First-principles data

CuAu-ordered GaAlAs2, point defect F_i, an ordered alloy, in the growth that favours it most, with chemical potentials relative to the elements of -4.75 eV for F / r2SCAN with HSE06 band edges (remark: a lower state may be missing; not checked against measurements) / ΔEf(q = +1) with the Fermi energy at the VBM 2.37 eV / ΔEf(q = -1) with the Fermi energy at the VBM 2.66 eV / ΔHf (EF = E_VBM + Eg/2) 1.74 eV
the gas-phase dissociation Si(SiH3)2 → Si(SiH3) + SiH3 / PBE0-D3(BJ)//ωB97X-D3(BJ) (remark: not checked against measurements) / BDE at 0 K 2.65 eV
amorphous indium gallium zinc oxide with an atomic ratio of In:Ga:Zn = 4:1:1, O atom (bonded to 2 In and 1 Ga; to 3 In and 1 Ga without the defect; 2.66 Å from the defect) at an O vacancy holding one H (charge -1; as H on metal; the missing O was bonded to 2 In, 1 Ga and 1 Zn; nearest metals Zn at 1.8 Å, In at 1.8 Å, Zn at 2.5 Å, In at 2.7 Å and In at 3.5 Å) / r²SCAN (remark: not checked against measurements; a learned potential made the glass; it may ionize in a larger cell; metals trap two of the electrons, and in HSE06 such forms are almost never as stable as charge +1; without the cell's charged background, about 0.2 eV higher per unit of positive charge; with the core hole its sign may differ) / initial-state oxygen 1s core-electron binding energy minus its mean value in the film without defects -0.42 eV / O 1s BE shift (initial state only, same atom, defective minus pristine) 0.04 eV
AlN (wurtzite), Sb content 16.7% of cation sites, stress-free, one quasi-random Al40Sb8N48 cell / r²SCAN (remark: the same calculation in r2SCAN+rVV10 missed its lab check) / thickness coupling coefficient kt² 1.3 %
Ga5 Pd1 (No. 140), r2SCAN structure / r²SCAN / Fermi velocity averaged over the Fermi surface 9.97 ×10⁵ m/s
the gas-phase dissociation GaH2(OiPr) → GaH2 + OiPr / ωB97M-V//ωB97X-D3(BJ) (remark: not checked against measurements) / BDE at 0 K 4.03 eV
gaseous BFI2, name: fluorodiiodoborane / ωB97X-D3(BJ) / energy of zero-point vibrations 0.203 eV
gaseous CMe, name: methylcarbon / PBE0-D3(BJ)//ωB97X-D3(BJ) (remark: this method's mean absolute error is over its lab check's limit) / adiabatic electron affinity EA_ad 0.58 eV
gaseous InMe3(NCMe)⁻, doublet, anion of: (acetonitrile)trimethylindium / ωB97X-D3(BJ) / net atomic charge of indium in the Hirshfeld scheme 0.50 e / q_Hirshfeld per Me ligand -0.33 e / Hirshfeld charge on the acetonitrile ligand -0.53 e / In Hirshfeld spin population 0.05 / Hirshfeld spin population on each methyl ligand 0 / Hirshfeld spin population on the acetonitrile ligand 0.93
atomic Cl adsorbed on 4H-SiC(0001), with one H on each top Si atom, coverage 1.02 per nm², reacted: HCl (with H from the surface, unbound) / HSE06-D3//r2SCAN+rVV10 (remark: not checked against measurements; other products may be lower) / reactive adsorption energy E_ads vs. gas-phase adsorbate (more negative = stronger binding) -0.88 eV
Al7 N8 Sc1 (No. 8), point defect W_Al, an ordered alloy, on the 2a site with 4 N neighbours at a mean 1.91 Å / HSE06 / distance between W and its nearest neighbor N in the 0 charge state 2.00 Å / W displacement from the ideal lattice site, charge state 0 0.27 Å / distance between W and its nearest neighbor N in the -1 charge state 1.93 Å / W displacement from the ideal lattice site, charge state -1 0.34 Å / distance between W and its nearest neighbor N in the -2 charge state 2.04 Å / W displacement from the ideal lattice site, charge state -2 0.32 Å
dissociation of adsorbed Si2H6 into 2 adsorbed SiH3 on Mo(110) at a F precoverage of 10.7 nm⁻², 1.12 nm² cell / harmonic transition-state theory on optB88-vdW//rev-vdW-DF2 (remark: the same calculation in rev-vdW-DF2 missed its lab check on clean surfaces' barriers; the layer has a lower arrangement that the search missed; any barrier to entering the layer is left out; only an estimate, as no saddle converged; further bonds break past the saddle) / log₁₀ of the reaction probability per gas-surface collision at 300 °C, without blocking by the layer -3.9